DFT results

PBEsol on r2SCAN geometries run on interstitial Ni in a-SiCN:H with 21 at.% H, charge q = -1, E_F − E_VBM = E_g/2, mean of the per-cell minimum-energy sites (remark: not checked against measurements; the glass is a bond-switching model; the guest binds to a flaw of the glass in some cells; the glass settled further in some cells) finished: solution energy referenced to bulk Ni = 0.86 eV, solution energy (atomic Ni reference) = -4.60 eV
ωB97M-V//r2SCAN+rVV10 run on solid NiF2 (P42/mnm), etch reaction NiF2(s) + 2 Hhfac(g) → Ni(hfac)2(g) + 2 HF(g) (remark: only r2SCAN+rVV10 has a lab check's verdict; a structure isn't fully relaxed; another spin state is close in energy) finished: overall reaction energy per atom removed = 1.77 eV